Simulation summary

Formula & Symmetry & Case & Theory & Result \\
\hline
TiZr$_2$TaSi$_4$ & Pmm2, #25 & +1.6% uniaxial strain along [010] & DFT (PBE) & distance from Si to its farthest first-shell neighbor 3.102 angstrom; average transverse strain -0.704 % \\
Ge5Si3 & Cm & +2% biaxial strain in the (001) plane & DFT (r2SCAN) & distance from Si to its farthest first-shell neighbor 2.441 angstrom; lattice strain perpendicular to the (001) planes -1.120 % \\
ordered Sn$_{0.1}$Si$_{0.4}$Ge$_{0.5}$ & Imm2, #44 & - & DFT (PBE) & distance from Si to its farthest first-shell neighbor 2.452 angstrom \\
ordered Ge$_{0.5}$Si$_{0.5}$O$_2$ & P2$_1$/c, #14 & -1.2% biaxial strain in the (010) plane & DFT (PBE) & distance from Si to its farthest first-shell neighbor 1.871 angstrom; lattice strain perpendicular to the (010) planes 1.206 % \\
ordered CoGe$_{0.5}$Si$_{0.5}$ & P2$_1$, #4 & +2.4% uniaxial strain along [001] & DFT (PBEsol) & distance from Si to its farthest first-shell neighbor 2.837 angstrom; average transverse strain -0.686 % \\
ordered Hf$_{0.25}$Ti$_{0.75}$Si$_2$ & Amm2, #38 & -2% biaxial strain in the (100) plane & DFT (PBEsol) & distance from Si to its farthest first-shell neighbor 3.085 angstrom; lattice strain perpendicular to the (100) planes 1.199 % \\
Al$_2$GeSiO$_7$ & Cm, #8 & -1.5% biaxial strain in the (001) plane & DFT (PBEsol) & distance from Si to its farthest first-shell neighbor 1.691 angstrom; lattice strain perpendicular to the (001) planes 1.189 % \\
ordered Ge$_{0.5}$Si$_2$Sn$_{0.5}$C$_2$ & Imm2, #44 & +1% biaxial strain in the (001) plane & DFT (PBE) & distance from Si to its farthest first-shell neighbor 1.964 angstrom; lattice strain perpendicular to the (001) planes -0.673 % \\
ordered W$_{0.75}$Mo$_{0.25}$Ge$_{0.5}$Si$_{1.5}$ & C2/m, #12 & -2% biaxial strain in the (100) plane & DFT (r2SCAN) & distance from Si to its farthest first-shell neighbor 2.667 angstrom; lattice strain perpendicular to the (100) planes 0.735 % \\
HfNbTi2Si4 & Pmmm & - & DFT (PBEsol) & distance from Si to its farthest first-shell neighbor 2.976 angstrom \\
Si$_2$GeO$_6$ & C222, #21 & -2% biaxial strain in the (001) plane & DFT (LDA) & distance from Si to its farthest first-shell neighbor 1.609 angstrom; lattice strain perpendicular to the (001) planes 2.461 % \\
high-temperature clinoenstatite (MgSiO$_3$) & C2/c, #15 & +1% uniaxial strain along [001] & DFT (PBE) & distance from Si to its farthest first-shell neighbor 1.694 angstrom; average transverse strain -0.238 % \\
ordered Co$_2$Hf$_{0.5}$Zr$_{0.5}$Si$_2$ & C2/m, #12 & +2% biaxial strain in the (100) plane & DFT (PBE) & distance from Si to its farthest first-shell neighbor 2.336 angstrom; lattice strain perpendicular to the (100) planes -1.605 % \\
PtPdGeSi & Pm, #6 & -3% uniaxial strain along [100] & DFT (PBEsol) & distance from Si to its farthest first-shell neighbor 2.874 angstrom; average transverse strain 1.098 % \\
ordered Si$_{0.5}$Ge$_{0.5}$ & Imm2, #44 & -0.5% biaxial strain in the (001) plane & DFT (PBEsol) & distance from Si to its farthest first-shell neighbor 2.421 angstrom; lattice strain perpendicular to the (001) planes 0.362 % \\
ordered Hf$_{0.5}$Ti$_{0.5}$Si$_2$ & Amm2, #38 & -1% biaxial strain in the (010) plane & DFT (PBE) & distance from Si to its farthest first-shell neighbor 2.797 angstrom; lattice strain perpendicular to the (010) planes 0.728 % \\
TiSi & Cmmm & +1.6% uniaxial strain along [001] & DFT (PBEsol) & distance from Si to its farthest first-shell neighbor 2.812 angstrom; average transverse strain -0.574 % \\
ordered CoNiGe$_{0.5}$Si$_{1.5}$ & Pm, #6 & -2% uniaxial strain along [001] & DFT (PBEsol) & distance from Si to its farthest first-shell neighbor 2.683 angstrom; average transverse strain 0.780 % \\
C54 TiSi$_2$ & Fddd, #70 & -1% uniaxial strain along [010] & DFT (PBEsol) & distance from Si to its farthest first-shell neighbor 2.766 angstrom; average transverse strain 0.068 % \\
CoNiSi$_4$ & C2/m, #12 & -0.75% biaxial strain in the (001) plane & DFT (PBEsol) & distance from Si to its farthest first-shell neighbor 2.728 angstrom; lattice strain perpendicular to the (001) planes 0.768 % \\
HfSiO$_4$ & Cmmm, #65 & +2.4% biaxial strain in the (100) plane & DFT (PBE) & distance from Si to its farthest first-shell neighbor 1.939 angstrom; lattice strain perpendicular to the (100) planes -1.303 % \\
ordered Sn$_{0.25}$Si$_{0.75}$O$_2$ & P2/m, #10 & -1.6% biaxial strain in the (001) plane & DFT (PBEsol) & distance from Si to its farthest first-shell neighbor 1.811 angstrom; lattice strain perpendicular to the (001) planes 1.616 % \\
ordered Sn$_{1.5}$Ge$_{0.5}$SiN$_4$ & Pm, #6 & +2% biaxial strain in the (001) plane & DFT (PBE) & distance from Si to its farthest first-shell neighbor 1.876 angstrom; lattice strain perpendicular to the (001) planes -1.668 % \\
GeSi$_2$N$_4$ & Cc, #9 & -2.4% uniaxial strain along [010] & DFT (PBE) & distance from Si to its farthest first-shell neighbor 1.784 angstrom; average transverse strain 0.624 % \\